Relaxed structures from a DFT study of interstitial H near the interface of amorphous SiO2 on β-Ga2O3(010)

They can include metastable forms and reference structures, such as a clean host or a free molecule. Learned potentials proposed many of the starting structures, and made any amorphous part.

A periodic cell (Ga64HO176Si40, charge +1), relaxed in HSE06:
281
Lattice="12.2476 0 0 -2.7362 11.2917 0 0 0 24.9266" pbc="T T T"
O 9.974 2.68 0.324
Ga 0.207 4.638 0.494
O 8.727 4.894 0.493
O 7.911 10.576 0.503
Ga 6.872 5.204 0.618
Ga 4.072 0.891 0.671
O 6.136 1.28 0.8
O 5.408 4.212 0.769
O 4.626 7.075 0.788
O 3.937 9.613 0.806
O 1.136 6.147 0.892
O 8.545 8.191 0.877
O 0.067 8.643 0.868
Ga 0.44 0.047 0.986
O 2.149 0.68 0.993
Ga -1.765 8.041 0.96
Ga 5.529 10.341 1.008
Ga 2.903 6.468 1.186
O -0.742 4.223 2.065
O -2.146 9.758 2.135
Ga 4.507 3.863 2.239
O -0.009 1.219 2.326
O 3.784 2.162 2.295
Ga 9.67 3.595 2.282
O -1.351 6.913 2.308
O 6.32 8.994 2.345
Ga 2.932 9.635 2.274
Ga 7.092 1.571 2.383
O 7.795 3.254 2.415
O 6.933 5.988 2.361
Ga 5.646 7.258 2.424
Ga 0.529 7.424 2.403
O 2.409 7.81 2.42
O 1.709 10.952 2.38
O 8.346 0.208 2.492
Ga 1.903 1.778 2.465
O 3.231 5.211 2.474
Ga 8.225 9.17 2.544
O 10.03 2.409 3.74
Ga 0.249 4.337 3.668
O 9.222 4.9 3.737
Ga 11.185 1.008 3.782
O 1.515 3.019 3.793
Ga 7.214 4.614 3.785
O 0.928 6.075 3.839
Ga 9.847 6.628 3.801
Ga -1.029 9.982 3.756
O 7.831 10.526 3.849
O 2.274 0.454 3.889
Ga 4.31 0.713 3.907
O 6.117 1.328 3.908
O 5.394 4.028 3.872
O 4.707 7.013 3.949
O 8.611 7.983 3.894
O 0.161 8.614 3.871
O 3.957 9.694 3.862
Ga 2.912 6.307 4.041
Ga 5.772 10.284 3.966
O -0.689 4.124 5.236
O -0.06 1.154 5.322
Ga 1.775 1.765 5.336
O 7.749 3.248 5.337
Ga 9.719 3.512 5.313
O -2.031 9.767 5.313
Ga 7.125 1.506 5.433
O 3.759 2.022 5.353
Ga 4.414 3.773 5.42
O 7 5.754 5.353
O -1.436 6.804 5.354
Ga 0.395 7.41 5.431
O 2.373 7.65 5.409
O 6.355 8.902 5.365
Ga 8.369 9.168 5.429
Ga 2.971 9.421 5.385
O 1.742 10.781 5.412
O 8.343 0.131 5.463
O 3.169 5.128 5.479
Ga 5.783 7.113 5.456
O 9.986 2.262 6.774
O 1.539 2.928 6.807
Ga 0.32 4.295 6.767
O 9.236 4.779 6.792
O 2.296 0.405 6.887
Ga 4.271 0.643 6.939
Ga 11.203 0.91 6.854
O 6.083 1.243 6.921
Ga 7.234 4.535 6.866
O 0.911 6.044 6.885
Ga 9.788 6.55 6.875
O 8.589 7.941 6.861
O 3.96 9.593 6.927
Ga -1.048 9.919 6.886
Ga 5.809 10.171 6.931
O 7.843 10.447 6.873
O 5.388 3.946 6.97
Ga 2.935 6.3 7.006
O 4.791 6.897 6.975
O 0.145 8.536 6.957
Ga 1.781 1.732 8.277
O 7.758 3.115 8.305
Ga 9.761 3.364 8.303
O -0.659 3.992 8.281
O 8.301 0.071 8.427
O -0.005 1.017 8.365
O 7.113 5.713 8.381
O -1.478 6.672 8.42
O 2.358 7.615 8.431
O 6.333 8.853 8.398
Ga 8.341 9.12 8.38
O -2.049 9.662 8.409
Ga 7.053 1.409 8.475
O 3.758 2.017 8.455
O 3.159 5.101 8.475
Ga 5.84 7.037 8.515
Ga 0.371 7.267 8.476
Ga 2.962 9.38 8.477
O 1.74 10.761 8.489
Ga 4.458 3.804 8.605
O 9.339 4.589 9.733
O 10.126 2.125 9.807
O 1.434 2.773 9.805
Ga 0.284 4.196 9.828
O 8.524 7.823 9.78
Ga 11.291 0.763 9.932
Ga 7.391 4.381 9.869
O 0.907 5.91 9.917
Ga 9.72 6.408 9.909
Ga 5.804 10.172 9.879
O 7.82 10.394 9.85
O 2.285 0.195 9.982
Ga 4.201 0.724 9.964
O 6.025 1.227 9.997
Ga 2.901 6.303 9.993
O 4.798 6.897 9.998
O 3.947 9.624 10
Ga -1.072 9.72 9.974
O 5.546 4.131 10.057
O -0.053 8.243 10.06
O 7.89 3.097 11.202
Ga 1.77 1.643 11.259
Ga 9.754 3.191 11.297
O 3.512 5.062 11.337
O 2.388 7.562 11.335
Ga 8.145 8.74 11.344
O 3.609 1.882 11.398
O -0.631 3.83 11.416
O 7.261 5.721 11.372
Ga 5.33 5.751 11.354
O 9.902 9.592 11.405
O 8.166 0.133 11.49
Ga 7.002 1.57 11.547
O 6.344 9.192 11.514
O 0.076 0.822 11.598
Ga 3.07 9.216 11.611
O 9.868 6.169 11.704
Ga 0.597 7.175 11.683
O 1.617 10.359 11.888
Ga 3.46 3.517 12.19
O 1.654 3.158 12.536
Si 8.429 6.225 12.479
Si -2.247 10.773 12.515
Si 5.578 10.191 12.588
Si 0.312 4.13 12.77
O 0.62 5.674 12.759
O -0.059 8.486 12.768
O 9.847 2.313 12.888
O 8.14 7.746 12.857
O -0.708 11.057 12.907
O 5.93 1.562 12.969
O 4.184 9.556 12.989
Si 0.538 9.932 13.046
O 5.137 6.262 13.111
O 4.627 3.755 13.704
O 8.508 5.241 13.744
O 9.024 10.43 13.709
O 6.436 10.677 13.837
O -0.368 3.474 14.07
Si 5.749 2.537 14.188
Si 10.552 2.563 14.299
Si 4.587 5.393 14.302
O 7.098 3.25 14.616
O 1.035 9.97 14.587
Si 7.791 10.887 14.675
O 3.045 5.559 14.778
O 10.834 1.133 15.023
Si 8.311 4.246 14.989
O 9.618 3.392 15.314
O 5.06 1.79 15.413
O 5.554 5.404 15.56
O 1.329 7.478 15.634
Si 1.262 9.089 15.92
O 7.674 9.954 15.972
Si 2.394 6.323 16.063
O 7.981 5.03 16.349
O 7.003 7.422 16.346
Si 6.655 5.89 16.632
O 2.667 9.531 16.581
O 3.652 7.101 16.74
O 5.192 9.285 16.722
Si 6.758 8.931 16.817
Si 4.625 1.983 16.939
O 3.1 1.476 17.041
O 1.744 5.23 17.092
O 0.154 9.417 17.054
Si 3.825 8.636 17.245
O 4.739 3.536 17.383
O 5.544 1.123 17.952
O 6.155 5.573 18.142
O 0.839 1.822 18.333
O 10.539 1.902 18.322
O 7.104 8.971 18.377
Si 2.371 1.367 18.474
O 7.981 1.804 18.476
O 8.929 10.82 18.524
O -0.475 5.233 18.575
Si 1.132 5.407 18.599
Si 0.014 9.646 18.649
Si 5.333 4.298 18.695
Si 11.793 1.093 18.919
O 3.687 8.538 18.864
O 1.534 6.921 18.96
O -0.378 11.155 19.006
Si 6.512 1.657 19.131
Si 9.279 2.495 19.123
O 9.403 4.099 19.097
O -1.151 8.659 19.133
Si 7.924 9.875 19.389
O 3.15 2.32 19.509
O 6.155 3.19 19.546
O 1.338 9.379 19.541
Si 10.513 5.153 19.579
O 4.168 4.78 19.698
O 9.723 6.545 19.674
Si 2.338 8.118 19.663
O 1.659 4.426 19.788
Si 10.076 8.022 20.166
Si 3.051 3.746 20.273
O 6.96 10.77 20.322
O 6.411 0.655 20.385
O 8.753 8.893 20.351
O 11.697 1.109 20.553
O 9.306 2.064 20.693
O -1.117 4.845 21.068
Si 10.198 0.79 21.156
O 2.622 7.655 21.183
O -1.533 7.957 21.657
Si 5.692 0.283 21.785
O 4.205 0.892 21.813
O 3.301 3.418 21.84
O 3.073 9.991 22.059
Si 11.071 4.257 22.537
Si 2.885 8.477 22.544
O 10.076 0.53 22.695
Si 3.444 2.013 22.724
O -0.305 2.937 22.73
O 1.893 1.526 22.866
O 6.516 0.955 22.98
O 9.536 4.033 22.961
Si -1.86 8.515 23.102
O 4.218 7.796 23.218
O 8.87 9.119 23.333
O 1.631 8.293 23.576
O -0.769 9.608 23.588
Si 0.744 2.197 23.728
O -0.586 5.238 23.766
H -1.075 6.163 23.907
O 6.51 6.381 24.127
O 4.064 2.144 24.179
O 7.544 2.94 24.183
O -1.756 7.308 24.181
Si 5.383 7.487 24.266
O -0.13 0.986 24.411
Ga 10.215 0.962 24.41
Si 7.043 1.418 24.379
Si 8.953 3.667 24.409
O 6.298 8.899 24.45
Si 0.656 9.34 24.396
Si 7.912 9.127 24.616
O 1.482 10.65 24.591
O 8.383 0.52 24.761
O 1.184 3.233 24.893

A periodic cell (Ga64HO176Si40, net moment 1 μB), relaxed in HSE06:
281
Lattice="12.2476 0 0 -2.7362 11.2917 0 0 0 24.9266" pbc="T T T"
O 1.075 3.237 0.075
O 9.994 2.732 0.393
O 8.725 5.108 0.393
Ga 0 4.668 0.5
O 7.749 10.474 0.512
Ga 6.76 5.157 0.57
Ga 9.821 6.666 0.625
Ga 4.105 0.93 0.661
O 6.171 1.371 0.775
O 5.378 4.106 0.792
O 4.588 7.027 0.775
O 8.457 8.023 0.827
O 3.999 9.607 0.807
O 1.063 6.137 0.91
O 2.182 0.735 1.008
O 0.403 8.819 0.971
Ga 5.596 10.355 0.995
Ga -2.204 11.285 1.054
Ga 2.833 6.439 1.196
O -0.753 4.131 2.249
O -1.505 6.875 2.196
Ga 0.4 7.499 2.238
Ga 2.92 9.582 2.233
O -2.236 9.841 2.225
O -0.009 1.236 2.349
Ga 4.48 3.862 2.286
O 6.914 5.943 2.31
O 6.355 8.96 2.349
O 1.801 10.996 2.337
Ga 7.113 1.564 2.374
O 3.789 2.158 2.353
O 7.866 3.25 2.38
Ga 9.758 3.431 2.44
Ga 5.637 7.248 2.401
O 8.37 0.206 2.49
Ga 1.892 1.811 2.488
O 3.2 5.186 2.481
O 2.415 7.758 2.483
Ga 8.289 9.097 2.519
Ga -1.075 9.969 3.732
Ga 11.227 0.924 3.818
Ga 0.283 4.336 3.761
Ga 7.236 4.602 3.781
O 9.22 4.853 3.794
Ga 9.861 6.591 3.803
O 0.065 8.554 3.82
O 3.968 9.674 3.838
O 2.289 0.435 3.894
Ga 4.319 0.716 3.875
O 6.136 1.344 3.901
O 9.992 2.27 3.877
O 1.552 3.011 3.866
O 5.416 4.023 3.888
O 0.892 6.084 3.87
O 4.717 6.982 3.935
O 8.593 7.92 3.904
Ga 5.788 10.257 3.949
O 7.822 10.468 3.885
Ga 2.873 6.351 4.007
O -0.691 4.075 5.309
O -2.045 9.743 5.32
O -0.035 1.119 5.364
Ga 7.133 1.481 5.431
Ga 1.797 1.74 5.358
O 3.779 2.011 5.38
O 7.751 3.226 5.368
Ga 9.722 3.473 5.381
Ga 4.407 3.778 5.422
O 7.004 5.734 5.359
O -1.442 6.762 5.359
Ga 5.776 7.087 5.444
Ga 0.386 7.387 5.372
O 2.367 7.657 5.421
O 6.345 8.873 5.388
Ga 8.357 9.139 5.413
Ga 2.988 9.418 5.363
O 1.758 10.778 5.389
O 8.332 0.096 5.463
O 3.169 5.141 5.457
O 9.978 2.223 6.834
O 1.554 2.905 6.842
Ga 0.333 4.27 6.816
O 9.23 4.753 6.836
O 2.305 0.381 6.903
Ga 4.277 0.634 6.919
Ga 11.209 0.882 6.879
O 6.089 1.228 6.926
Ga 7.227 4.515 6.869
O 0.914 6.023 6.907
Ga 9.782 6.528 6.875
O 8.585 7.918 6.862
O 0.136 8.507 6.928
O 3.955 9.579 6.926
Ga -1.05 9.896 6.872
Ga 5.806 10.147 6.922
O 7.839 10.424 6.893
O 5.379 3.939 6.981
Ga 2.925 6.293 6.987
O 4.786 6.88 6.972
Ga 1.787 1.706 8.3
O 7.749 3.099 8.335
Ga 9.757 3.347 8.336
O -0.66 3.971 8.323
O 8.3 0.051 8.431
O -0.005 1.001 8.396
O 7.105 5.694 8.391
O -1.481 6.653 8.422
Ga 0.365 7.258 8.45
O 2.353 7.605 8.437
O 6.33 8.835 8.409
Ga 8.341 9.103 8.367
O -2.049 9.649 8.404
Ga 7.054 1.389 8.478
O 3.761 2.006 8.476
O 3.153 5.095 8.476
Ga 5.833 7.021 8.507
Ga 2.953 9.37 8.466
O 1.739 10.755 8.485
Ga 4.448 3.795 8.61
O 10.109 2.107 9.841
O 1.443 2.762 9.829
O 9.336 4.575 9.762
O 8.527 7.813 9.776
Ga 0.292 4.184 9.857
Ga 7.381 4.368 9.875
O 0.901 5.903 9.941
Ga 9.721 6.398 9.911
Ga 5.796 10.148 9.871
O 7.818 10.373 9.872
O 2.281 0.187 9.989
Ga 4.202 0.713 9.962
Ga 11.278 0.75 9.95
O 6.026 1.214 10.006
Ga 2.897 6.302 9.983
O 4.793 6.89 9.995
O -0.052 8.236 10.043
O 3.938 9.614 9.994
Ga -1.076 9.709 9.966
O 5.534 4.124 10.072
O 7.875 3.1 11.227
Ga 1.772 1.626 11.276
Ga 9.741 3.195 11.314
O 3.501 5.063 11.345
Ga 5.325 5.742 11.345
O 2.389 7.554 11.341
Ga 8.133 8.746 11.322
O 3.61 1.87 11.415
O -0.634 3.818 11.44
O 7.258 5.723 11.371
O 9.898 9.587 11.408
O 8.164 0.127 11.493
O 6.322 9.173 11.513
O 0.065 0.818 11.611
Ga 6.999 1.562 11.553
Ga 3.067 9.209 11.601
O 9.866 6.171 11.711
Ga 0.596 7.155 11.666
O 1.614 10.36 11.864
Ga 3.455 3.512 12.186
Si 8.422 6.234 12.475
Si -2.256 10.767 12.517
O 1.653 3.151 12.557
Si 5.569 10.182 12.584
O -0.06 8.481 12.742
Si 0.311 4.123 12.789
O 0.612 5.669 12.775
O 8.137 7.758 12.846
O 9.828 2.327 12.911
O -0.713 11.057 12.889
O 5.94 1.558 12.987
O 4.171 9.558 12.989
Si 0.531 9.929 13.014
O 5.149 6.262 13.102
O 4.627 3.757 13.707
O 9.034 10.44 13.731
O 8.494 5.258 13.75
O 6.44 10.661 13.829
O -0.373 3.47 14.091
Si 5.746 2.541 14.197
Si 10.536 2.574 14.318
Si 4.587 5.399 14.291
O 7.086 3.265 14.638
O 1.017 9.98 14.556
O 3.04 5.571 14.748
Si 7.784 10.889 14.68
O 10.806 1.138 15.035
Si 8.297 4.268 14.998
O 9.607 3.417 15.328
O 5.051 1.791 15.419
O 5.538 5.433 15.562
O 1.308 7.485 15.592
Si 1.223 9.093 15.885
Si 2.382 6.339 16.025
O 7.66 9.964 15.983
O 7.961 5.064 16.351
O 6.982 7.448 16.407
Si 6.629 5.91 16.648
O 5.15 9.312 16.65
O 2.618 9.553 16.553
O 3.628 7.131 16.703
Si 6.711 8.97 16.828
Si 4.591 1.982 16.939
O 3.063 1.478 17.017
O 0.093 9.404 17
O 1.739 5.245 17.051
Si 3.79 8.668 17.201
O 4.706 3.537 17.378
O 5.487 1.119 17.969
O 6.115 5.573 18.148
O 0.788 1.81 18.281
O 10.488 1.856 18.267
Si 2.319 1.356 18.443
O 7.927 1.801 18.42
O 6.973 9.07 18.398
O -0.496 5.283 18.476
Si 1.114 5.422 18.552
Si -0.058 9.626 18.598
O 8.907 10.799 18.571
Si 5.294 4.295 18.696
O 3.658 8.584 18.818
Si 11.75 1.089 18.9
O 9.366 4.104 18.93
O 1.544 6.921 18.94
Si 9.235 2.498 19.046
O -0.451 11.136 18.953
Si 6.479 1.659 19.128
O -1.219 8.622 19.065
Si 7.883 9.866 19.428
O 3.089 2.299 19.492
O 6.133 3.196 19.538
Si 10.515 5.082 19.499
O 1.278 9.384 19.472
Si 2.312 8.156 19.623
O 1.616 4.418 19.729
O 4.123 4.756 19.698
O 9.813 6.477 19.864
Si 10.084 8.021 20.201
Si 2.99 3.727 20.259
O 8.682 8.784 20.299
O 6.401 0.678 20.393
O 6.979 10.772 20.407
O 11.663 1.177 20.528
O 9.251 2.087 20.621
O 11.148 4.455 20.849
O 2.612 7.761 21.146
Si 10.175 0.859 21.157
O -1.476 8.203 21.65
Si 5.716 0.353 21.829
O 4.218 0.939 21.841
O 3.209 3.404 21.826
O 3.162 10.069 22.117
Si -0.993 4.222 22.411
Si 2.873 8.542 22.534
O 10.047 0.685 22.705
Si 3.419 2.033 22.761
O -0.318 2.828 22.798
O 6.556 1.133 22.958
O 1.893 1.505 22.981
O 9.751 4.214 23.039
O -0.069 5.338 23.168
O 4.158 7.763 23.194
Si -1.824 8.55 23.172
H -0.537 6.182 23.358
O 8.875 9.095 23.372
O 1.605 8.384 23.522
Si 0.731 2.165 23.846
O -0.789 9.628 23.753
O -1.706 7.162 23.986
O 6.405 6.283 24.065
O 4.063 2.234 24.196
O 7.651 3.08 24.211
Si 5.319 7.438 24.236
Ga 10.228 0.957 24.45
Si 7.097 1.543 24.374
Si 9.095 3.768 24.422
O 6.27 8.806 24.359
O -0.14 0.904 24.5
Si 0.709 9.423 24.454
O 1.512 10.782 24.465
Si 7.868 9.044 24.611
O 8.393 0.595 24.767

A periodic cell (Ga64HO176Si40, charge -1), relaxed in HSE06:
281
Lattice="12.2476 0 0 -2.7362 11.2917 0 0 0 24.9266" pbc="T T T"
O 1.177 3.026 0.145
O 10.029 2.64 0.413
O 8.91 4.973 0.527
Ga 4.088 0.893 0.627
Ga 0.146 4.463 0.566
Ga 6.866 5.293 0.56
O 5.477 4.234 0.715
Ga 9.792 6.682 0.685
O 6.138 1.306 0.779
O 4.772 7.11 0.836
O 4.153 9.623 0.822
Ga 2.781 6.129 0.933
O 8.369 7.956 0.891
O 0.463 8.712 0.923
O 7.808 10.713 0.919
O 2.216 0.602 1.017
Ga -2.218 11.174 0.994
Ga 5.93 10.46 1.119
O 0.938 5.937 1.215
Ga 4.549 3.845 2.18
O -0.788 4.087 2.178
O -1.509 6.825 2.217
Ga 0.417 7.427 2.233
O -2.164 9.78 2.227
O 0.053 1.197 2.306
O 3.824 2.137 2.271
O 6.995 5.94 2.349
O 2.481 7.646 2.338
Ga 2.898 9.459 2.266
O 1.867 10.927 2.312
Ga 7.044 1.543 2.389
Ga 1.898 1.788 2.394
O 7.834 3.203 2.403
Ga 9.719 3.396 2.38
O 3.251 5.128 2.422
Ga 5.708 7.234 2.448
O 6.337 8.987 2.438
Ga 8.289 9.209 2.4
O 8.287 0.212 2.59
Ga 0.281 4.335 3.688
Ga -1.036 9.942 3.706
Ga 4.308 0.664 3.845
Ga 11.256 0.923 3.753
O 10.016 2.265 3.834
O 1.552 3.001 3.784
O 5.435 3.995 3.83
Ga 7.248 4.574 3.766
O 9.225 4.83 3.792
Ga 9.799 6.606 3.791
O 8.58 7.974 3.84
O 0.134 8.539 3.795
O 3.953 9.615 3.834
O 2.331 0.42 3.866
O 6.09 1.33 3.927
O 0.917 6.056 3.916
Ga 2.901 6.318 3.893
O 4.744 6.949 3.946
O 7.833 10.489 3.91
Ga 5.786 10.221 3.986
O -0.015 1.121 5.32
Ga 1.804 1.755 5.287
Ga 9.731 3.47 5.327
O -0.683 4.07 5.251
O -1.453 6.769 5.33
Ga 0.4 7.359 5.346
O -2.01 9.736 5.299
Ga 7.123 1.469 5.428
O 3.776 2.006 5.359
O 7.756 3.205 5.362
Ga 4.416 3.769 5.361
O 3.189 5.133 5.404
O 7.019 5.723 5.351
Ga 5.788 7.073 5.448
O 2.388 7.629 5.399
O 6.342 8.866 5.407
Ga 8.377 9.15 5.353
Ga 2.982 9.389 5.372
O 1.756 10.752 5.384
O 8.308 0.077 5.48
Ga 11.223 0.881 6.827
O 9.992 2.224 6.796
O 1.554 2.91 6.789
Ga 0.33 4.271 6.761
Ga 7.235 4.504 6.845
O 9.24 4.748 6.818
Ga 9.785 6.529 6.848
O 8.593 7.925 6.828
Ga -1.03 9.891 6.85
O 2.312 0.38 6.891
Ga 4.271 0.635 6.885
O 6.081 1.224 6.926
O 5.385 3.934 6.938
O 0.915 6.016 6.894
Ga 2.93 6.288 6.922
O 0.147 8.494 6.909
O 3.954 9.572 6.931
Ga 5.813 10.133 6.924
O 7.851 10.425 6.881
O 4.793 6.874 6.97
Ga 1.782 1.722 8.243
O 7.752 3.095 8.318
Ga 9.762 3.352 8.293
O -0.654 3.971 8.281
Ga 8.356 9.105 8.329
O 8.304 0.05 8.431
O -0.001 1.003 8.36
O 3.756 2.021 8.45
O 3.156 5.104 8.437
O 7.11 5.69 8.376
O -1.482 6.653 8.404
Ga 0.369 7.252 8.426
O 2.352 7.606 8.422
O 6.338 8.835 8.409
O -2.034 9.648 8.387
Ga 7.056 1.386 8.468
Ga 5.839 7.02 8.494
Ga 2.946 9.371 8.464
O 1.735 10.76 8.471
Ga 4.452 3.809 8.563
O 9.336 4.574 9.739
O 10.115 2.112 9.812
O 1.443 2.762 9.789
Ga 0.296 4.187 9.814
O 8.531 7.817 9.752
Ga 4.197 0.743 9.914
Ga 11.286 0.754 9.913
Ga 7.373 4.368 9.851
O 0.904 5.902 9.916
Ga 2.896 6.313 9.94
Ga 9.719 6.398 9.891
Ga -1.063 9.711 9.948
Ga 5.79 10.145 9.861
O 7.83 10.373 9.865
O 2.296 0.183 9.988
O 6.022 1.222 9.994
O 5.526 4.13 10.04
O 4.793 6.902 9.979
O -0.051 8.229 10.033
O 3.93 9.621 9.994
Ga 1.777 1.634 11.238
O 7.869 3.105 11.206
Ga 9.74 3.208 11.274
O 3.495 5.069 11.313
Ga 5.31 5.756 11.333
O 2.393 7.554 11.321
Ga 8.138 8.774 11.285
O 3.615 1.879 11.393
O -0.627 3.825 11.403
O 7.238 5.723 11.369
O 9.914 9.59 11.393
O 8.147 0.139 11.488
Ga 6.984 1.574 11.545
O 6.321 9.19 11.501
O 0.077 0.824 11.584
Ga 0.601 7.166 11.646
Ga 3.065 9.207 11.605
O 9.848 6.159 11.694
O 1.623 10.347 11.91
Ga 3.458 3.522 12.157
O 1.655 3.157 12.526
Si 8.407 6.252 12.458
Si -2.247 10.776 12.495
Si 5.565 10.194 12.573
O 0.616 5.676 12.75
Si 0.314 4.131 12.752
O 8.136 7.782 12.809
O -0.055 8.468 12.755
O 9.824 2.357 12.883
O -0.711 11.051 12.898
O 5.925 1.59 12.983
O 4.178 9.555 12.989
Si 0.527 9.918 13.039
O 5.092 6.296 13.086
O 4.617 3.792 13.694
O 9.025 10.464 13.699
O 8.47 5.309 13.761
O 6.433 10.687 13.815
O -0.368 3.484 14.06
Si 5.736 2.58 14.188
Si 10.534 2.602 14.288
Si 4.561 5.432 14.289
O 7.087 3.291 14.618
O 0.986 9.98 14.592
Si 7.783 10.918 14.652
O 3.022 5.58 14.789
O 10.801 1.168 15.01
Si 8.293 4.295 14.991
O 9.612 3.451 15.299
O 5.038 1.859 15.425
O 5.548 5.483 15.535
O 1.29 7.503 15.638
Si 1.216 9.113 15.929
O 7.669 9.995 15.955
Si 2.357 6.35 16.067
O 7.95 5.06 16.362
O 7.035 7.476 16.378
Si 6.638 5.949 16.628
O 5.161 9.296 16.603
O 2.629 9.564 16.57
O 3.616 7.134 16.731
Si 6.73 8.992 16.799
Si 4.632 2.055 16.96
O 3.127 1.504 17.092
O 1.684 5.271 17.094
O 0.11 9.447 17.062
Si 3.81 8.676 17.203
O 4.703 3.617 17.39
O 5.615 1.238 17.946
O 6.104 5.664 18.13
O 0.849 1.852 18.36
O 10.578 2.046 18.38
O 6.978 9.119 18.367
Si 2.38 1.41 18.521
O 8.031 1.997 18.491
O 8.868 10.899 18.518
Si 1.123 5.484 18.623
Si 5.292 4.391 18.703
O -0.485 5.393 18.684
Si -0.004 9.679 18.665
O 3.729 8.618 18.825
O 1.626 6.973 18.944
Si 11.786 1.157 18.958
O -0.377 11.192 19.035
Si 6.565 1.799 19.133
Si 9.327 2.628 19.207
O -1.157 8.695 19.173
O 9.459 4.231 19.257
Si 7.868 9.949 19.392
O 3.147 2.387 19.541
O 6.148 3.314 19.547
O 1.361 9.431 19.487
Si 2.388 8.198 19.643
O 4.133 4.855 19.715
O 1.638 4.472 19.779
Si 10.601 5.231 19.805
O 9.844 6.616 20.065
Si 3.021 3.816 20.306
Si 10.103 8.173 20.319
O 8.687 8.905 20.275
O 6.487 0.807 20.385
O 6.946 10.834 20.37
O 11.703 1.129 20.585
O 9.322 2.112 20.741
Si 10.207 0.838 21.227
O -0.95 4.774 21.197
O 2.666 7.787 21.171
Si 5.723 0.47 21.774
O 4.282 1.155 21.769
O -1.527 8.464 21.771
O 3.219 3.537 21.881
O 2.933 10.175 21.949
Si 2.584 8.71 22.497
Si 11.205 4.203 22.695
O 10.072 0.594 22.76
Si 3.453 2.138 22.765
O -0.256 2.798 22.795
O 1.965 1.507 22.918
O 6.587 1.069 22.985
O 9.617 3.95 22.991
O 1.168 8.528 23.237
Si -2.036 8.563 23.29
O 8.58 8.834 23.354
O 3.781 8.205 23.489
Si 0.775 2.073 23.813
O -0.53 5.055 23.938
O 10.404 7.173 24.036
O -1.126 9.698 24.038
O 7.131 6.517 24.116
O 4.089 2.252 24.21
O 7.612 3.04 24.315
O -0.065 0.793 24.407
Si 7.105 1.493 24.409
H 2.988 5.823 24.377
Si 7.583 8.037 24.353
Si 0.492 9.444 24.441
O 1.429 10.731 24.43
Ga 10.305 0.823 24.523
Si 9.089 3.654 24.46
O 6.188 8.928 24.469
O 8.398 0.566 24.797
Si 4.658 8.395 24.787
